First-principles data

HSE06 on r2SCAN geometries run on a-InGaZnO4 cooled at a rate of 270 × 10¹² K/s, O atom (bonded to 2 In and 1 Ga; 3.20 Å from the defect) at an O vacancy holding one H (charge +1; as H on metal; the missing O was bonded to 2 In, 1 Ga and 1 Zn; nearest metals In at 2.0 Å, Zn at 2.2 Å, In at 2.8 Å, Ga at 3.3 Å and Ga at 3.5 Å) (remark: such values missed their lab check; a learned potential made the glass; includes a lasting rearrangement of the glass) finished: C_Q (e²qQ/h) of ¹⁷O = 5.97 MHz